Computed values

At the PBE level, HfPtS2Te2 (Pm) (-2% biaxial strain in the (001) plane) shows a D(E) averaged from about 0.2 eV below to about 0.2 eV above E_F of 0.211 states/eV per atom.
According to PBE, NbTi₃Si₄ (Pmmm) (+0.75% (100) biaxial strain) has a D(E) averaged from about 0.2 eV below to about 0.2 eV above E_F of 0.619 states/eV per atom, a strain energy of 0.970 meV atom⁻¹ and an average in-plane normal stress (+ tensile, − compressive) of 1.536 GPa.
According to PBE, RuNiSi₄ (R-3m) (pressure: 12 GPa) has a D(E) averaged from about 0.2 eV below to about 0.2 eV above E_F of 0.336 states/eV per atom.
According to BLYP, AlB2-type molybdenum diboride has a D(E) averaged from about 0.2 eV below to about 0.2 eV above E_F of 0.554 states/eV per atom, an average electron speed at the Fermi level of 5.845 10⁵ m/s, a Hill-averaged shear modulus G_H of 148.8 GPa, a Young's modulus (Voigt–Reuss–Hill average) of 377.4 GPa, an elastic stiffness c11 of 562.6 GPa and an elastic stiffness c12 of 118.9 GPa. As measured, MoB2 (phase not stated) has a Young's modulus of 569 GPa.
According to PBEsol, SnGe (Imm2) (+3.6% uniaxial strain along [010]) has a D(E) averaged from about 0.2 eV below to about 0.2 eV above E_F of 0.106 states/eV per atom, a strain energy of 7.901 meV atom⁻¹ and a stress along the uniaxial loading direction (positive for tension) of 2.470 GPa.
At the PBE level, Ta4VN5 (P-6m2) (-0.8% biaxial strain in the (0001) plane) shows a D(E) averaged from about 0.2 eV below to about 0.2 eV above E_F of 0.059 states/eV per atom.
At the PBE level, RuMoCN (P-6m2) shows a D(E) averaged from about 0.2 eV below to about 0.2 eV above E_F of 0.689 states/eV per atom.
At the PBE level, PbSrTa₂O₆ (P4/mmm) (remark: doubtful) shows a D(E) averaged from about 0.2 eV below to about 0.2 eV above E_F of 0.366 states/eV per atom.
According to PBE, CoFeB (Ima2) (+1.6% (001) biaxial strain) has a D(E) averaged from about 0.2 eV below to about 0.2 eV above E_F of 0.693 states/eV per atom, a spin polarization near E_F of -22.85 % and a largest local magnetic moment (spin contribution) of 2.033 Bohr magnetons.
At the PBE level, TaFe₂ (Fd-3m) (lattice fixed to that of ZrFe₂) shows a D(E) averaged from about 0.2 eV below to about 0.2 eV above E_F of 1.198 states/eV per atom, a spin polarization near E_F of -36.51 % and a largest local magnetic moment (spin contribution) of 1.668 Bohr magnetons.
According to LAK, PbAl2GeO6 (P-3m1) has a D(E) averaged from about 0.2 eV below to about 0.2 eV above E_F of 0.092 states/eV per atom.
At the PBEsol level, SnC (Pmma) shows a D(E) averaged from about 0.2 eV below to about 0.2 eV above E_F of 0.369 states/eV per atom.
According to PBEsol, VMnAl₂B₂ (Amm2) (+2% biaxial strain in (001), no Poisson relaxation) has a D(E) averaged from about 0.2 eV below to about 0.2 eV above E_F of 0.400 states/eV per atom, a spin polarization near E_F of 18.05 %, a largest local magnetic moment (spin contribution) of 1.130 Bohr magnetons and an average in-plane normal stress (+ tensile, − compressive) of 7.678 GPa.
According to PBEsol, Mn₂PtNi (Pmmm) has a D(E) averaged from about 0.2 eV below to about 0.2 eV above E_F of 0.610 states/eV per atom, an average electron speed at the Fermi level of 3.931 10⁵ m/s, a spin polarization near E_F of -29.43 % and a largest local magnetic moment (spin contribution) of 3.524 Bohr magnetons.
According to PBE, NbN (niobium mononitride) (P6₃/mmc) (lattice fixed to that of HfN) has a D(E) averaged from about 0.2 eV below to about 0.2 eV above E_F of 0.314 states/eV per atom.
According to PBE, Nb2Mo2CN3 (P2/m) (-2% uniaxial strain along [010]) has a D(E) averaged from about 0.2 eV below to about 0.2 eV above E_F of 0.289 states/eV per atom, a strain energy of 6.899 meV atom⁻¹ and a stress along the uniaxial loading direction (positive for tension) of -10.52 GPa.
According to PW91, TiGeSi (Fdd2) has a D(E) averaged from about 0.2 eV below to about 0.2 eV above E_F of 0.345 states/eV per atom.
According to rev-vdW-DF2, ordered HgSe₀.₂Te₀.₈ (I4/mmm) (lattice fixed to that of Pb₅SeTe₄) has a D(E) averaged from about 0.2 eV below to about 0.2 eV above E_F of 0.841 states/eV per atom.
According to LDA, a 2D form of VOBr (vanadium(III) oxybromide) (-0.75% equibiaxial in-plane strain) has a D(E) averaged from about 0.2 eV below to about 0.2 eV above E_F of 0.846 states/eV per atom, a spin polarization near E_F of 98.14 %, a largest local magnetic moment (spin contribution) of 1.846 Bohr magnetons and a mean in-plane 2D stress (positive = tensile) of -1.141 N/m.
According to PBEsol, TiCrC₂ (P4/mmm) (remark: doubtful) has a D(E) averaged from about 0.2 eV below to about 0.2 eV above E_F of 0.633 states/eV per atom, an average electron speed at the Fermi level of 3.592 10⁵ m/s, a Hill-averaged shear modulus G_H of 194.4 GPa, a Young's modulus (Voigt–Reuss–Hill average) of 480.3 GPa, an elastic stiffness c11 of 535.0 GPa and an elastic stiffness c12 of 230.4 GPa.
At the PBEsol level, La₂Au₄CdGe (R-3m) (+1.6% (10-10) biaxial strain) (remark: doubtful: the k-mesh, or the interpolation on it, may be too coarse) shows a D(E) averaged from about 0.2 eV below to about 0.2 eV above E_F of 0.468 states/eV per atom.
At the LDA level, CrMn₂AlN (P4/mmm) shows a D(E) averaged from about 0.2 eV below to about 0.2 eV above E_F of 0.962 states/eV per atom, a spin polarization near E_F of 6.30 % and a largest local magnetic moment (spin contribution) of 0.958 Bohr magnetons.
At the PW91 level, ordered PdGe₀.₅Si₀.₅ (Pmn2₁) shows a D(E) averaged from about 0.2 eV below to about 0.2 eV above E_F of 0.245 states/eV per atom.
At the PBE level, SbTe₄ (P4/mcc) (lattice fixed to that of NbTe₄) (remark: doubtful) shows a D(E) averaged from about 0.2 eV below to about 0.2 eV above E_F of 0.691 states/eV per atom.